DFT results

crystal	symmetry	functional	remark	highest zone-center phonon frequency [cm-1]
In<sub>3</sub>Ga<sub>4</sub>P<sub>3</sub>As<sub>4</sub>	R3m, #160	PET-OMat-S (machine-learned potential)	without LO-TO splitting	345